According to DFT (r2SCAN), an interstitial O atom in hexagonal B2 Ti1 [P6/mmm] (O at its preferred site, with 1 B in its coordination shell) has an energy quantum of the softest of the three localised oxygen vibrations with the host held fixed of 83 meV, a second-lowest of the three local vibrational mode energies of O (host atoms fixed) of 83 meV and a vibrational quantum hν of O in a rigid host (stiffest of three modes) of 96 meV.

At the DFT (r2SCAN) level, the bound O–vacancy pair, with the vacancy on the Si site, in cubic Mo3 Si1 [Pm-3n] (O with 4 NN Mo, one host atom moved: Mo_Mo → Mo_Si) shows an energy quantum of the softest of the three localised oxygen vibrations with the host held fixed of 51 meV, a second-lowest of the three local vibrational mode energies of O (host atoms fixed) of 60 meV and a vibrational quantum hν of O in a rigid host (stiffest of three modes) of 69 meV.

At the DFT (r2SCAN) level, O trapped at a vacancy of N in Ta2N [P-31m] (the lowest of the inequivalent N sites, O next to 6 Ta) shows an energy quantum of the softest of the three localised oxygen vibrations with the host held fixed of 51 meV, a second-lowest of the three local vibrational mode energies of O (host atoms fixed) of 51 meV and a vibrational quantum hν of O in a rigid host (stiffest of three modes) of 55 meV.

According to DFT (r2SCAN), O trapped at a vacancy of Al in TiAl3 [I4/mmm] (the lowest of the inequivalent Al sites, O next to 2 Al and 2 Ti) has an energy quantum of the softest of the three localised oxygen vibrations with the host held fixed of 33 meV, a second-lowest of the three local vibrational mode energies of O (host atoms fixed) of 45 meV and a vibrational quantum hν of O in a rigid host (stiffest of three modes) of 65 meV.

At the DFT (r2SCAN) level, the bound O–vacancy pair, with the vacancy on the N site, in cubic N1 Ti1 [Fm-3m] (O coordinated by 6 Ti) shows an energy quantum of the softest of the three localised oxygen vibrations with the host held fixed of 47 meV, a second-lowest of the three local vibrational mode energies of O (host atoms fixed) of 47 meV and a vibrational quantum hν of O in a rigid host (stiffest of three modes) of 47 meV.